Calculated properties

When the dissociation step *CH2C(C)C(CHC)CHCHCC → *CCHCCHCHCC + *CH2CC on the (10-11) facet of Ru is calculated with r2SCAN+rVV10//rev-vdW-DF2 (remark: the same calculation in rev-vdW-DF2 missed its lab check), the activation barrier from the adsorbed reactant is 0.68 eV.
We ran rev-vdW-DF2 on the reaction Ru(CH2C(CH)CH2)* → Ru* + CH2C(CH)CH2* on Ru/Si-terminated CsCl-type RuSi(110) (remark: this method missed its lab check) and found that its activation barrier from the adsorbed reactant is 1.56 eV.
We ran RPBE//rev-vdW-DF2 on *CH3C(CH)OH → *CH2C(CH)OH + *H over Rh(111) and found that its activation barrier from the adsorbed reactant is 0.62 eV.
When the reaction AlH3(N(CH3)3)* → AlH3* + N(CH3)3* on Ir(111) precovered with 11.6 F per nm² (1.03 nm² cell) is calculated with rev-vdW-DF2 (remark: this method missed its lab check on clean surfaces' barriers; it may split as it lands; only an estimate, as no saddle converged), the activation barrier from the adsorbed reactant is 2.87 eV.
When the surface reaction SiH2Cl(ads) → SiHCl(ads) + H(ads) on C49-TiSi2(021) with Si termination (lattice parameters a < c < b) is calculated with rev-vdW-DF2 (remark: this method missed its lab check; the barrier may be too low, as DFT didn't follow the whole path), the activation barrier from the adsorbed reactant is 0.53 eV.
We ran RPBE//rev-vdW-DF2 on the reaction Hacac* → acac* + H* on Ni/Si-terminated NiSi(111) (Hacac: acetylacetone (enol), acac: acetylacetonate) and found that its activation barrier from the adsorbed reactant is 0.15 eV and its energy of the transition state relative to the gas-phase reactant is 0.13 eV.
When the dissociation step *CHCHCC → *CHCC + *CH on the (111) facet of Cu is calculated with RPBE//rev-vdW-DF2, the activation barrier from the adsorbed reactant is 2.02 eV.
We ran rev-vdW-DF2 on SiCl* dissociation to Cl* and Si* on Si-terminated PtSi(011) (indexed with b < a < c) (remark: this method missed its lab check) and found that its activation barrier from the adsorbed reactant is 0.35 eV.
When CH3NC(CH2)NCH3(ads) → CH3NC(CH2)NCH2(ads) + H(ads) on Si-terminated RhSi(011) (MnP type, axes b < a < c) is calculated with optB88-vdW//rev-vdW-DF2 (remark: the same calculation in rev-vdW-DF2 missed its lab check), the activation barrier from the adsorbed reactant is 1.08 eV.
We ran optB88-vdW//rev-vdW-DF2 on the reaction Ni(CH3CH(CH2)CH3)Cl* → Ni(CH3C(CH2)CH3)Cl* + H* on Al/Ni-terminated NiAl(110) (remark: the same calculation in rev-vdW-DF2 missed its lab check; the barrier may be too low, as DFT didn't follow the whole path) and found that its activation barrier from the adsorbed reactant is 0.47 eV.
We ran r2SCAN+rVV10//rev-vdW-DF2 on the reaction CH* → C* + H* on Si-terminated HfSi(210) (axes b < c < a) (remark: the same calculation in rev-vdW-DF2 missed its lab check) and found that its activation barrier from the adsorbed reactant is 1.84 eV.
We ran r2SCAN+rVV10//rev-vdW-DF2 on the bond scission of adsorbed SiClCH2CHCH2 that gives CH2CHCH2* and SiCl* on the Si-terminated (111) surface of CoSi2 (remark: the same calculation in rev-vdW-DF2 missed its lab check) and found that its activation barrier from the adsorbed reactant is 1.23 eV.
When the bond scission of adsorbed SiH3CH3 that gives CH3* and SiH3* on the Si-terminated (10-12) surface of NbSi2 is calculated with rev-vdW-DF2 (remark: this method missed its lab check), the activation barrier from the adsorbed reactant is 1.22 eV and the energy of the transition state relative to the gas-phase reactant is 0.37 eV.
We ran rev-vdW-DF2 on Al(N(CH3)2)F2* → AlF2* + N(CH3)2* over the Al/Co-terminated CoAl (110) surface (remark: this method missed its lab check) and found that its activation barrier from the adsorbed reactant is 0.67 eV and its energy of the transition state relative to the gas-phase reactant is -1.56 eV.
We ran RPBE//rev-vdW-DF2 on the reaction TaH2(Cp)* → TaH2* + (Cp)* on N-terminated ε-TaN(10-11) (remark: a much lower path may exist; DFT didn't follow the whole path) and found that its activation barrier from the adsorbed reactant is 1.96 eV.
We ran rev-vdW-DF2 on CHCHCH* → CHCHC* + H* on Hf/N-terminated HfN(100) (remark: this method missed its lab check; the program warned about an electronic state; a much lower path may exist) and found that its activation barrier from the adsorbed reactant is 1.49 eV.
When SiClN(CH3)2(ads) → N(CH3)2(ads) + SiCl(ads) on mixed-terminated (Co/Si) CoSi(100) is calculated with rev-vdW-DF2 (remark: this method missed its lab check), the activation barrier from the adsorbed reactant is 0.92 eV.
When the reaction Si2* → 2 Si* on Si-terminated NiSi2(111) is calculated with r2SCAN+rVV10//rev-vdW-DF2 (remark: the same calculation in rev-vdW-DF2 missed its lab check; an adsorbate's atoms are at most weakly bonded to each other), the activation barrier from the adsorbed reactant is 0.07 eV.
When the reaction Zr(N(CH3)2)2* → Zr(N(CH3)2)* + N(CH3)2* on Si-terminated ZrSi2(021) (axes c < a < b) is calculated with optB88-vdW//rev-vdW-DF2 (remark: the same calculation in rev-vdW-DF2 missed its lab check), the activation barrier from the adsorbed reactant is 0.85 eV.
When detachment of CH2CCH2 from surface-bound Mo(CH2CCH2), with both CH2CCH2 and Mo staying adsorbed, on Mo(321) is calculated with r2SCAN+rVV10//rev-vdW-DF2 (remark: the same calculation in rev-vdW-DF2 missed its lab check), the activation barrier from the adsorbed reactant is 0.90 eV.
We ran r2SCAN+rVV10//rev-vdW-DF2 on Br–Si bond cleavage in adsorbed SiBr, leaving Br* and Si*, on tetragonal MoSi2(112) with Si termination (remark: the same calculation in rev-vdW-DF2 missed its lab check; the surface itself rearranges) and found that its activation barrier from the adsorbed reactant is 0.28 eV.
When AlH2Cl* → AlH2* + Cl* on Al/Ir-terminated IrAl(110) is calculated with r2SCAN+rVV10//rev-vdW-DF2 (remark: the same calculation in rev-vdW-DF2 missed its lab check; a bond is so stretched that an adsorbate may be little more than its pieces), the activation barrier from the adsorbed reactant is 1.00 eV.
We ran r2SCAN+rVV10//rev-vdW-DF2 on the dissociation step *CH3C(C)CH → *CH3CC + *CH on the (110) facet of W (remark: the same calculation in rev-vdW-DF2 missed its lab check) and found that its activation barrier from the adsorbed reactant is 0.39 eV.
We ran r2SCAN+rVV10//rev-vdW-DF2 on *CH3C(CH)O → *CH3C(C)O + *H over Ni(111) (remark: the same calculation in rev-vdW-DF2 missed its lab check) and found that its activation barrier from the adsorbed reactant is 0.72 eV.
When the reaction iPr-amd* → CH3CH(CH2)NC(CH3)NCH(CH3)CH3* + H* on Al-terminated θ-CuAl2(001) (iPr-amd: N,N'-diisopropylacetamidinate) is calculated with rev-vdW-DF2 (remark: this method missed its lab check), the activation barrier from the adsorbed reactant is 1.39 eV.
We ran rev-vdW-DF2 on the bond scission of adsorbed CCHCHCHCC that gives CHCHCHC* and C2* on the Al-terminated (100) surface of RuAl (remark: this method missed its lab check) and found that its activation barrier from the adsorbed reactant is 0.86 eV.